Calculated properties

## Cd$_{2}$Si$_{2}$P$_{3}$As in C2
MACE-MPA-0 (machine-learned potential) results
G$_{VRH}$: 28.88 GPa
VRH Young's modulus: 76.80 GPa
Poisson's ratio (Voigt–Reuss–Hill average): 0.329
v$_{L}$ (polycrystal): 5.237 km s⁻¹
transverse wave speed c$_{T}$ in a polycrystalline solid: 2.642 km s⁻¹
Debye temperature from elastic constants: 312.3 K

## YHfPtPd in F-43m
MACE-MPA-0 (machine-learned potential) results
stiffness matrix element C11: 166.6 GPa
stiffness matrix element C12: 111.2 GPa
stiffness matrix element C44: -129.7 GPa